DFT results

## PdVS₂ [No. 187], (112̄0) surface plane, slab thickness = 9.2 Å
r²SCAN+SOC results
calculated band gap: 0.0 eV

## layered MoLiO₂ [No. 166], neutral vacant Li site, 28 atoms per supercell
DFT-HSE06 results
remark: doubtful: a reported test of magnetic order or of stability may not show what is said of it
density of states within about 0.4 eV of the Fermi level: 0.290 states/eV per atom

## cubic calcium fluoride, Bi dopant on a Ca site, 1 out of 16
vdW-DF2 results
net spin moment of the cell: 0.999 μB
largest spin moment on one atom: 0.422 μB

## GaPt₂Mg₄Si [No. 187]
DFT-PBEsol results
density of states within about 0.2 eV of the Fermi level: 0.163 states/eV per atom
shear modulus (Hill average): 61.64 GPa
Young's modulus (Hill average): 153.9 GPa
elastic constant C11: 220.0 GPa
elastic constant C12: 106.1 GPa
elastic constant C13: 33.55 GPa

## PtIrSc₂ [No. 123], (110) surface plane, slab thickness = 6.8 Å
DFT-HSE06 results
work function: 4.0 eV

## D019 InTi₃ [No. 194], (101̄0) surface plane, slab thickness = 5.1 Å
DFT-PBEsol results
calculated band gap: 0.0 eV

## Al₅Ni [No. 140]
DFT-PBEsol results
density of states within about 0.4 eV of the Fermi level: 0.290 states/eV per atom

## CdAg₂SiTe₄ [No. 42]
PET-OMat-S (machine-learned potential) results
volume: 32 Å³ per atom

## ordered Mg₀.₅Zn₀.₅S₀.₅Se₀.₅ [No. 186], (101̄0) surface plane, slab thickness = 10.4 Å
N12-SX results
calculated band gap: 3.0 eV

## TiIrP [Pnma], neutral Ti-on-Ir antisite, 24-atom cell, from the pure elements
BLYP results
remark: doubtful: it includes the strain energy of another functional's geometry
formation energy: 0.4 eV

## Ga₂Fe₃ [No. 166]
BLYP results
net magnetic moment: 1.3 μB per atom

## indium antimonide-IV [No. 63], Ir dopant on an In site (site 1 of 2), 1 out of 12
DFT-PBEsol results
substitution energy: 0.9 eV

## ordered Si₀.₅Ge₀.₂₅Sn₀.₂₅ [No. 40]
DFT-r2SCAN results
bulk modulus: 68 GPa

## SnZrTe₄ [No. 10]
r²SCAN+D3(BJ)-ATM results
volume: 33 Å³ per atom

## uranium dodecaboride (UB₁₂) [No. 225], (001) surface plane, slab thickness = 11.1 Å
DFT-PBEsol results
work function: 5.1 eV
experiment: UB12 (Fm-3m): work function 2.96 eV (298 K)

## IrLaAs₂ [No. 166]
DFT-PBEsol results
formation energy: -0.9 eV per atom

## Mo₃TiS₇Se [No. 6]
HSE06+D3(BJ) results
density of states within about 0.4 eV of the Fermi level: 0.180 states/eV per atom

## Ag₂PtSr₅ [No. 2], Co dopant on a Pt site, 1 out of 4
DFT-r2SCAN results
density of states within about 0.4 eV of the Fermi level: 0.667 states/eV per atom

## Sn₄Ge₂S₃Te₃ [No. 6], Sb dopant on a Te site (next to 6 Sn), 1 out of 6
N12 results
remark: doubtful: it includes the strain energy of another functional's geometry
substitution energy: 0.7 eV

## Al₄CuNi₂Pt [No. 99], Cd dopant on an Al site (next to 6 Al and 8 Ni), 1 out of 16
DFT-PBEsol results
density of states within about 0.4 eV of the Fermi level: 0.358 states/eV per atom

## RhNb [No. 51], (001) surface plane, slab thickness = 14.4 Å
DFT-PBEsol results
density of states within about 0.2 eV of the Fermi level: 1.004 states/eV per atom

## NiRh₂Ge [No. 225], (110) surface plane, slab thickness = 4.2 Å
vdW-DF-C09 results
net magnetic moment: 0.4 μB per atom

## ZrSiO4 [I41/amd], Au substituting for Zr, 1 in 6
DFT-r2SCAN results
remark: doubtful
net spin moment of the cell: 0.111 μB
largest spin moment on one atom: 0.054 μB

## VTi₃Zr₂C₆ [No. 123], Hf dopant on a Zr site, 1 out of 8
DFT-HSE06 results
density of states within about 0.4 eV of the Fermi level: 0.186 states/eV per atom